When monoclinic K$_3$SmHo$_2$Te$_6$ (C2/m, #12) is calculated with r²SCAN+rVV10 shifted to the HSE06 gap, the refractive index at long wavelengths is 2.50, the electronic permittivity is 6.24, the refractive index at 589 nm is 2.79, the birefringence at long wavelengths is 0.176, the birefringence at 589 nm is 0.316 and the onset of direct absorption at 1 per μm is 2.86 eV.
We ran r²SCAN+rVV10 shifted to the HSE06 gap on monoclinic C$_9$H$_{13}$ClO$_4$ (P2$_1$, #4) and found that its refractive index at long wavelengths is 1.62, its electronic permittivity is 2.63, its refractive index at 589 nm is 1.64, its birefringence at long wavelengths is 0.172, its birefringence at 589 nm is 0.191 and its Abbe number is 46.
We ran r²SCAN shifted to the HSE06 gap on monoclinic CsBiPdF$_6$ (Cm, #8) and found that its refractive index at long wavelengths is 1.61, its electronic permittivity is 2.59, its refractive index at 589 nm is 1.63, its birefringence at long wavelengths is 0.063, its birefringence at 589 nm is 0.069 and its Abbe number is 38.
We ran r²SCAN+U shifted to the HSE06 gap on monoclinic Li$_3$Fe$_2$(PO$_4$)$_3$ (P2$_1$/c, #14) and found that its refractive index at long wavelengths is 1.72, its electronic permittivity is 2.95, its refractive index at 589 nm is 1.76, its birefringence at long wavelengths is 0.014, its birefringence at 589 nm is 0.016 and its Abbe number is 23.
We ran r²SCAN+rVV10 shifted to the HSE06 gap on RbCdAsCl6 (P312) and found that its refractive index at long wavelengths is 1.88, its electronic permittivity is 3.53, its refractive index at 589 nm is 1.94, its birefringence at long wavelengths is 0.019, its birefringence at 589 nm is 0.024 and its Abbe number is 19.
When tetragonal SrAtF (P4/nmm, #129) is calculated with r²SCAN+rVV10 shifted to the HSE06 gap, the refractive index at long wavelengths is 1.99, the electronic permittivity is 3.94, the refractive index at 589 nm is 2.05, the birefringence at long wavelengths is 0.076, the birefringence at 589 nm is 0.089 and the Abbe number is 22.
When tetragonal AgBiF$_4$ (I4$_1$md, #109) is calculated with r²SCAN shifted to the HSE06 gap, the refractive index at long wavelengths is 1.66, the electronic permittivity is 2.76, the refractive index at 589 nm is 1.69, the birefringence at long wavelengths is 0.025, the birefringence at 589 nm is 0.025 and the Abbe number is 35.
We ran r²SCAN+rVV10 shifted to the HSE06 gap on LiGaHfBr6 (P-31c) and found that its refractive index at long wavelengths is 2.09, its electronic permittivity is 4.39, its refractive index at 589 nm is 2.21, its birefringence at long wavelengths is 0.026, its birefringence at 589 nm is 0.041 and its Abbe number is 11.
When trigonal ZnSnTeO$_6$ (P$\bar{3}$1c, #163) is calculated with r²SCAN shifted to the HSE06 gap, the refractive index at long wavelengths is 2.00, the electronic permittivity is 4.02, the refractive index at 589 nm is 2.06, the birefringence at long wavelengths is 0.046, the birefringence at 589 nm is 0.037 and the onset of direct absorption at 1 per μm is 2.90 eV.
When monoclinic RbH2PO4 (P21/m) is calculated with r²SCAN shifted to the HSE06 gap, the refractive index at long wavelengths is 1.51, the electronic permittivity is 2.29, the refractive index at 589 nm is 1.52, the birefringence at long wavelengths is 0.040, the birefringence at 589 nm is 0.041 and the Abbe number is 88. Measurements on RbH2PO4 (I-42d) find a refractive index of 1.51 (single crystal, at 532 nm, in the basal plane, 293 K).
We ran r²SCAN+rVV10 shifted to the HSE06 gap on orthorhombic RbH$_2$SI (Pmma, #51) and found that its refractive index at long wavelengths is 1.68, its electronic permittivity is 2.82, its refractive index at 589 nm is 1.72, its birefringence at long wavelengths is 0.095, its birefringence at 589 nm is 0.107 and its Abbe number is 26.
We ran r²SCAN+rVV10 shifted to the HSE06 gap on monoclinic LiAsBr$_4$ (C2/c, #15) and found that its refractive index at long wavelengths is 2.28, its electronic permittivity is 5.22, its refractive index at 589 nm is 2.44, its birefringence at long wavelengths is 0.164, its birefringence at 589 nm is 0.238 and its Abbe number is 10.
When Cu3AuS2 (P1) is calculated with r²SCAN shifted to the HSE06 gap, the refractive index at long wavelengths is 3.08, the electronic permittivity is 9.48, the refractive index at 589 nm is 3.66, the birefringence at long wavelengths is 0.537, the birefringence at 589 nm is 0.868 and the onset of direct absorption at 1 per μm is 1.77 eV.
We ran r²SCAN+rVV10 shifted to the HSE06 gap on triclinic C$_{10}$H$_{13}$NO$_3$ (P$\bar{1}$, #2) and found that its refractive index at long wavelengths is 1.85, its electronic permittivity is 3.42, its refractive index at 589 nm is 1.94, its birefringence at long wavelengths is 0.437, its birefringence at 589 nm is 0.556 and its Abbe number is 11.
When trigonal ZnS (P3m1, #156) is calculated with r²SCAN shifted to the HSE06 gap, the refractive index at long wavelengths is 2.28, the electronic permittivity is 5.21, the refractive index at 589 nm is 2.37, the birefringence at long wavelengths is 0.005, the birefringence at 589 nm is 0.005 and the Abbe number is 20. In the lab, ZnS (phase not stated) shows a refractive index of 2.26 (below the gap) and an electronic permittivity of 5.2 (optical dielectric constant). In the lab, ZnS (wurtzite, P63mc) shows a size of the birefringence of 0.02.
When rhombohedral Sr$_2$PdPuO$_6$ (R$\bar{3}$, #148) is calculated with r²SCAN shifted to the HSE06 gap, the refractive index at long wavelengths is 2.88, the electronic permittivity is 8.28, the refractive index at 589 nm is 5.08, the birefringence at long wavelengths is 0.134, the birefringence at 589 nm is 1.565 and the onset of direct absorption at 1 per μm is 2.05 eV.
When monoclinic Eu$_2$GeS$_4$ (P2$_1$/m, #11) is calculated with r²SCAN shifted to the HSE06 gap, the refractive index at long wavelengths is 2.36, the electronic permittivity is 5.55, the refractive index at 589 nm is 2.69, the birefringence at long wavelengths is 0.159, the birefringence at 589 nm is 0.313 and the onset of direct absorption at 1 per μm is 1.99 eV.
When KMg2Cl5 (Cmcm) is calculated with r²SCAN shifted to the HSE06 gap, the refractive index at long wavelengths is 1.68, the electronic permittivity is 2.81, the refractive index at 589 nm is 1.70, the birefringence at long wavelengths is 0.005, the birefringence at 589 nm is 0.005 and the Abbe number is 50.
When rhombohedral K$_3$Na$_3$PbCl$_8$ (R$\bar{3}$m, #166) is calculated with r²SCAN shifted to the HSE06 gap with spin–orbit coupling, the refractive index at long wavelengths is 1.68, the electronic permittivity is 2.82, the refractive index at 589 nm is 1.71, the birefringence at long wavelengths is 0.008, the birefringence at 589 nm is 0.010 and the Abbe number is 27.
When C16H14N2O4Pb (C2/c) is calculated with r²SCAN+rVV10 shifted to the HSE06 gap, the refractive index at long wavelengths is 1.84, the electronic permittivity is 3.37, the refractive index at 589 nm is 1.90, the birefringence at long wavelengths is 0.352, the birefringence at 589 nm is 0.425 and the Abbe number is 17.
When monoclinic BaCu(SeO$_3$)$_2$ (C2/c, #15) is calculated with r²SCAN shifted to the HSE06 gap, the refractive index at long wavelengths is 1.78, the electronic permittivity is 3.17, the refractive index at 589 nm is 1.81, the birefringence at long wavelengths is 0.177, the birefringence at 589 nm is 0.198 and the Abbe number is 37.
We ran r²SCAN shifted to the HSE06 gap on orthorhombic Sm$_2$SiO$_4$Se (Pbcm, #57) and found that its refractive index at long wavelengths is 2.18, its electronic permittivity is 4.73, its refractive index at 589 nm is 2.26, its birefringence at long wavelengths is 0.034, its birefringence at 589 nm is 0.032 and its Abbe number is 20.
We ran r²SCAN+rVV10 shifted to the HSE06 gap on orthorhombic RbLuMnSe$_3$ (Cmcm, #63) and found that its refractive index at long wavelengths is 2.29, its electronic permittivity is 5.25, its refractive index at 589 nm is 2.43, its birefringence at long wavelengths is 0.189, its birefringence at 589 nm is 0.265 and its Abbe number is 11.
We ran r²SCAN shifted to the HSE06 gap on trigonal YCuSeS (P3m1, #156) and found that its refractive index at long wavelengths is 2.71, its electronic permittivity is 7.35, its refractive index at 589 nm is 3.01, its birefringence at long wavelengths is 0.026, its birefringence at 589 nm is 0.030 and its onset of direct absorption at 1 per μm is 2.79 eV.
We ran r²SCAN+rVV10 shifted to the HSE06 gap on Sb2TeS2 (R-3m) and found that its refractive index at long wavelengths is 4.66, its electronic permittivity is 21.7, its refractive index at 589 nm is 6.17, its birefringence at long wavelengths is 0.328, its birefringence at 589 nm is 1.403 and its onset of direct absorption at 1 per μm is 1.29 eV.
When KYbSiS4 (P21) is calculated with r²SCAN shifted to the HSE06 gap, the refractive index at long wavelengths is 2.20, the electronic permittivity is 4.85, the refractive index at 589 nm is 2.77, the birefringence at long wavelengths is 0.204, the birefringence at 589 nm is 0.554 and the onset of direct absorption at 1 per μm is 2.05 eV.
When SrPdIO6 (C2) is calculated with r²SCAN shifted to the HSE06 gap, the refractive index at long wavelengths is 2.06, the electronic permittivity is 4.24, the refractive index at 589 nm is 2.19, the birefringence at long wavelengths is 0.266, the birefringence at 589 nm is 0.383 and the onset of direct absorption at 1 per μm is 2.50 eV.
We ran r²SCAN shifted to the HSE06 gap on cubic Rb$_2$NpNbO$_6$ (Fm$\bar{3}$m, #225) and found that its refractive index at long wavelengths is 2.18, its electronic permittivity is 4.76, its refractive index at 589 nm is 2.27, its onset of direct absorption at 1 per μm is 3.00 eV, its calculated onset above band gap is 0.47 eV and its onset of direct absorption at 10 per μm is 3.19 eV.
We ran r²SCAN shifted to the HSE06 gap on triclinic Pr$_2$MoTe$_4$O$_{14}$ (P$\bar{1}$, #2) and found that its refractive index at long wavelengths is 2.01, its electronic permittivity is 4.03, its refractive index at 589 nm is 2.06, its birefringence at long wavelengths is 0.092, its birefringence at 589 nm is 0.100 and its Abbe number is 27.
When CsPb2F5 (I4/mmm) is calculated with r²SCAN+rVV10 shifted to the HSE06 gap, the refractive index at long wavelengths is 1.80, the electronic permittivity is 3.25, the refractive index at 589 nm is 1.84, the birefringence at long wavelengths is 0.053, the birefringence at 589 nm is 0.061 and the Abbe number is 30.
When NaCuAl2Se4 (I-42m) is calculated with r²SCAN shifted to the HSE06 gap, the refractive index at long wavelengths is 2.29, the electronic permittivity is 5.27, the refractive index at 589 nm is 2.45, the birefringence at long wavelengths is 0.062, the birefringence at 589 nm is 0.058 and the onset of direct absorption at 1 per μm is 2.31 eV.
We ran r²SCAN shifted to the HSE06 gap on monoclinic CsBeUN$_3$ (P2$_1$/m, #11) and found that its refractive index at long wavelengths is 2.36, its electronic permittivity is 5.59, its refractive index at 589 nm is 2.52, its birefringence at long wavelengths is 0.466, its birefringence at 589 nm is 0.579 and its Abbe number is 9.7.